Simulation summary

amorphous Ga2O3, Ga atom (neighbours O at 1.78, 1.89 and 1.92 Å; nearest metal Ga at 2.97 Å; 1.65 Å from the defect) with the most spin in its sphere at an O vacancy (charge +1; the missing O was bonded to 4 Ga; nearest metals Ga at 1.7 Å, Ga at 2.1 Å, Ga at 2.2 Å, Ga at 2.3 Å and Ga at 3.3 Å) by HSE06 on r2SCAN geometries (remark: a learned potential made the glass; this form is never the stable one in HSE06) -> s-orbital spin population in the atom's PAW sphere 0.144 electrons, n_p↑ − n_p↓ within the atomic PAW sphere 0.125 electrons, l = 2 spin population in the atom's PAW augmentation sphere 0.005 electrons
amorphous mixed oxide of indium, gallium and zinc in the atomic proportions 1:3:2, O atom (neighbours Ga at 1.83 Å (which has 4 O), Zn at 1.97 Å (4 O), In at 2.16 Å (4 O); 4.45 Å from the defect) at an O vacancy holding one H (charge 0; as H on metal; the missing O was bonded to 1 In, 1 Ga and 2 Zn; nearest metals Ga at 1.6 Å, Zn at 1.9 Å, In at 2.6 Å, Zn at 2.6 Å and Zn at 3.6 Å) by HSE06 on r2SCAN geometries (remark: a learned potential made the glass; it may ionize in a larger cell; this form is never the stable one in HSE06) -> s-orbital spin population in the atom's PAW sphere 0.010 electrons, n_p↑ − n_p↓ within the atomic PAW sphere 0.054 electrons
gallium zinc oxide (amorphous, 1 Ga per 5 Zn), O atom (neighbours Zn at 1.83 Å (which has 3 O), Zn at 1.89 Å (4 O), Zn at 1.94 Å (4 O), Zn at 2.25 Å (5 O); 2.66 Å from the defect) at interstitial H (charge 0; as H on metal; nearest metals Zn at 1.7 Å, Zn at 1.8 Å, Zn at 3.0 Å, Zn at 3.1 Å and Zn at 3.3 Å) by r²SCAN (remark: a learned potential made the glass; this form is never the stable one in HSE06) -> s-orbital spin population in the atom's PAW sphere 0.003 electrons, n_p↑ − n_p↓ within the atomic PAW sphere 0.128 electrons
amorphous mixed oxide of indium, gallium and zinc in the atomic proportions 1:4:1, Ga atom (neighbours O at 1.86, 1.89, 1.90 and 1.95 Å; nearest metal Ga at 2.90 Å; 2.39 Å from the defect) at an O vacancy holding one H (charge 0; as H on metal; the missing O was bonded to 1 In and 3 Ga; nearest metals Ga at 1.8 Å, Ga at 2.0 Å, Ga at 2.4 Å, In at 2.5 Å and Ga at 3.3 Å) by r²SCAN (remark: a learned potential made the glass; this form is never the stable one in HSE06) -> s-orbital spin population in the atom's PAW sphere 0.017 electrons, n_p↑ − n_p↓ within the atomic PAW sphere 0.028 electrons, l = 2 spin population in the atom's PAW augmentation sphere 0.015 electrons
amorphous mixed oxide of indium, gallium and zinc in the atomic proportions 1:1:2, O atom (neighbours Ga at 1.82 Å (which has 4 O), Ga at 1.85 Å (3 O), Zn at 1.97 Å (4 O); 3.39 Å from the defect) at an O vacancy (charge +1; the missing O was bonded to 2 Ga and 1 Zn; nearest metals Ga at 1.9 Å, Zn at 2.6 Å, Ga at 2.9 Å, Zn at 3.1 Å and Zn at 3.2 Å) by HSE06 on r2SCAN geometries (remark: a learned potential made the glass; this form is never the stable one in HSE06) -> s-orbital spin population in the atom's PAW sphere 0.008 electrons, n_p↑ − n_p↓ within the atomic PAW sphere 0.054 electrons
indium zinc oxide (amorphous, 5 In per 1 Zn), H atom (neighbours Zn at 1.72 Å (which has 3 O), In at 2.10 Å (5 O); nearest O at 2.60 and 2.63 Å; H at 1.74 Å) with the most spin in its sphere at an O vacancy holding two H (charge +1; as two H on metals; the missing O was bonded to 4 In and 1 Zn; nearest metals Zn at 1.9 Å, In at 2.4 Å, In at 2.6 Å, In at 2.8 Å and In at 2.8 Å) by LAK on r2SCAN geometries (remark: a learned potential made the glass; the structure isn't a minimum in HSE06; this form is never the stable one in HSE06) -> s-orbital spin population in the atom's PAW sphere 0.158 electrons
amorphous mixed oxide of indium, gallium and zinc in the atomic proportions 2:1:2, Zn atom (neighbours O at 1.88, 1.93 and 1.94 Å; nearest metal In at 3.00 Å; 2.14 Å from the defect) at an O vacancy (charge +1; the missing O was bonded to 3 In and 1 Zn; nearest metals In at 2.0 Å, Zn at 2.1 Å, In at 2.2 Å, In at 2.6 Å and Zn at 3.6 Å) by HSE06 on r2SCAN geometries (remark: a learned potential made the glass; this form is never the stable one in HSE06) -> s-orbital spin population in the atom's PAW sphere 0.004 electrons, n_p↑ − n_p↓ within the atomic PAW sphere 0.009 electrons, l = 2 spin population in the atom's PAW augmentation sphere 0.007 electrons
amorphous InGaZnO4 (cooled at 270 K/ps), Ga atom (neighbours O at 1.79, 1.85, 1.87 and 1.89 Å; nearest metal Zn at 3.12 Å; 4.51 Å from the defect) at an O vacancy (charge +1; the missing O was bonded to 1 In, 1 Ga and 2 Zn; nearest metals Ga at 1.9 Å, In at 2.2 Å, Zn at 2.4 Å, Zn at 2.6 Å and Ga at 3.4 Å) by LAK on r2SCAN geometries (remark: a learned potential made the glass; this form is never the stable one in HSE06) -> s-orbital spin population in the atom's PAW sphere 0.003 electrons, n_p↑ − n_p↓ within the atomic PAW sphere 0.003 electrons, l = 2 spin population in the atom's PAW augmentation sphere 0.001 electrons